Calculated properties

Task: estimate the DFT (PBEsol) result for a neutral arsenic-on-antimony antisite defect (As_Sb) (site 1 of 2) in ordered In₀.₅Ga₀.₅As₀.₂₅Sb₀.₇₅ [Amm2] (32-atom simulation cell, with respect to the elemental phases).
Answer: ΔE_f -0.3 eV

Q: What does DFT-LDA give for a neutral arsenic vacancy (V_As) (site 2 of 5) in Al5 As5 In1 Sb1 [Cm] (36-atom simulation cell, with respect to the elemental phases) (remark: doubtful: it includes the strain energy of another functional's geometry)?
A: The ΔE_f is 3.3 eV.

Task: estimate the MACE-MPA-0 (machine-learned potential) result for a neutral manganese vacancy (V_Mn) (next to 2 Al, 6 Ga and 4 Mn) in Al1 Ga2 Mn3 [Cmmm] (36-atom simulation cell, with respect to the elemental phases) (remark: doubtful: it relaxed to a cell whose proportions differ from the given one's by over 8%).
Answer: ΔE_f 0.7 eV

Q: What does r2SCAN meta-GGA give for a neutral B interstitial in CsCl-type CaPd [Pm-3m] (32-atom cell, Ca-rich)?
A: The ΔE_f is 1.5 eV.

Task: estimate the SevenNet-0 (machine-learned potential) result for a neutral zinc-on-scandium antisite defect (Zn_Sc) in Ca1 Sc2 Zn9 [C2/m] (36-atom simulation cell, with respect to the elemental phases).
Answer: ΔE_f 0.9 eV

Q: What does SevenNet-0 (machine-learned potential) give for a neutral potassium vacancy (V_K) (site 1 of 2) in K2 S4 Sr1 Th1 [P2/m] (48-atom simulation cell, with respect to the elemental phases)?
A: The ΔE_f is 2.2 eV.

Q: What does PET-MAD-S 1.6 (machine-learned potential) give for a neutral Sc-on-Hf antisite in Sc3HfCu2 [P4/mmm] (24-atom cell, from the pure elements)?
A: The ΔE_f is 0.0 eV.

Q: What does PET-MAD-S 1.6 (machine-learned potential) give for a neutral tin-on-germanium antisite defect (Sn_Ge) (site 2 of 5) in ordered Sn₀.₁Si₀.₄Ge₀.₅ [Imm2] (30-atom simulation cell, with respect to the elemental phases)?
A: The ΔE_f is 0.4 eV.

Q: What does DFT (PBEsol) give for a neutral sulfur vacancy (V_S) (site 2 of 4) in ordered Mg₀.₄Zn₀.₆S₀.₈Se₀.₂ [Cm] (30-atom simulation cell, with respect to the elemental phases) (remark: doubtful: it relaxed to a cell whose proportions differ from the given one's by over 8%)?
A: The ΔE_f is 3.8 eV.

Q: What does HSE06 hybrid DFT give for a neutral strontium-on-actinium antisite defect (Sr_Ac) in Ac2 H4 S2 Sr1 [I4/mmm] (45-atom simulation cell, with respect to the elemental phases) (remark: doubtful: it includes the strain energy of another functional's geometry)?
A: The ΔE_f is 2.9 eV.

Q: What does MACE-MPA-0 (machine-learned potential) give for a neutral tin vacancy (V_Sn) (4-fold site) in Au2 Sn3 [P6₃/mmc] (Sn-rich environment, 40 atoms per supercell)?
A: The ΔE_f is 0.5 eV.

Task: estimate the PET-MAD-S 1.6 (machine-learned potential) result for a neutral selenium-on-tellurium antisite defect (Se_Te) (site 2 of 2) in ordered CdSe₀.₂Te₀.₈ [I4̄m2] (30-atom simulation cell, with respect to the elemental phases).
Answer: ΔE_f -0.3 eV

Q: What does PET-OMat-S (machine-learned potential) give for a neutral silicon vacancy (V_Si) in Pd1 Si2 Ti2 [P4/mbm] (30-atom simulation cell, with respect to the elemental phases)?
A: The ΔE_f is 2.3 eV.

Task: estimate the PET-OMat-S (machine-learned potential) result for the neutral aluminum self-interstitial (Alᵢ) in Al1 C1 Ti3 [Cmcm] (30-atom simulation cell, with respect to the elemental phases).
Answer: ΔE_f 2.7 eV

Q: What does HSE06 hybrid DFT give for neutral hydrogen at an interstitial site (Hᵢ) in B4 Ga1 P4 Sb1 [I4̄] (30-atom simulation cell, with respect to the elemental phases) (remark: doubtful: it includes the strain energy of another functional's geometry)?
A: The ΔE_f is 2.1 eV.

Q: What does r2SCAN meta-GGA give for a neutral fluorine vacancy (V_F) (3-fold site) in RbIO₂F₂ (rubidium difluoroiodate) [Pca2₁] (24-atom simulation cell, with respect to the elemental phases)?
A: The ΔE_f is 3.7 eV.